Calculations on the reaction HfCl4 → HfCl3* + Cl* at a full inhibitor layer of 1,2-ethanedithiol (bound by ethanedithiol → C2H5S2* + ½ H2; 6.1 per nm²), less one molecule per cell, on clean copper (111) surface (1.48 nm² cell) with r²SCAN+rVV10 (remark: a surface atom is drawn up, over an unknown barrier; an unconfirmed saddle; the reference layer relaxed to a lower form) yield a TS bond length of the reacting Hf–Cl pair of 3.52 Å and a TS bond length of the reacting Cl–Cu pair of 2.36 Å.
Calculations on the reaction HfCl4 → HfCl3* + Cl* at a full inhibitor layer of (dimethylamino)trimethylsilane (bound by SiMe3(NMe2) → SiC5H14N* + ½ H2; 2.0 per nm²), less one molecule per cell, on clean rhodium (111) surface (0.99 nm² cell) with r²SCAN+rVV10 (remark: r2SCAN+rVV10's magnetism here may be an artefact) yield a TS bond length of the reacting Hf–Cl pair of 3.10 Å, a TS bond length of the reacting Hf–Rh pair of 2.63 Å and a TS bond length of the reacting Cl–Rh pair of 3.48 Å.
Calculations on the reaction HfCl4 → HfCl3* + Cl* at a full inhibitor layer of (dimethylamino)trimethylsilane (bound by SiMe3(NMe2) → SiC5H14N* + ½ H2; 1.9 per nm²) on clean iridium (111) surface (1.59 nm² cell) with r²SCAN+rVV10 (remark: the inhibitors move aside, over an unknown barrier) yield a TS bond length of the reacting Hf–Cl pair of 3.39 Å.
Calculations on the reaction HfCl4 → HfCl3* + Cl* at a full inhibitor layer of pyridine (bound by pyridine → C5H4N* + ½ H2; 4.2 per nm²), less one molecule per cell, on clean platinum (111) surface (1.67 nm² cell) with r²SCAN+rVV10 (remark: the inhibitors move aside, over an unknown barrier) yield a TS bond length of the reacting Hf–Cl pair of 3.17 Å and a TS bond length of the reacting Cl–Pt pair of 2.49 Å.
With r²SCAN+rVV10, we obtain for the reaction HfCl4 → HfCl3* + Cl* at a full inhibitor layer of 1,3-diisopropylimidazol-2-ylidene (bound by IiPr → C9H15N2* + ½ H2; 1.9 per nm²), less one molecule per cell, on clean ruthenium (0001) surface (1.57 nm² cell) a TS bond length of the reacting Hf–Cl pair of 3.73 Å, a TS bond length of the reacting Hf–Ru pair of 3.32 Å and a TS bond length of the reacting Cl–Ru pair of 2.87 Å.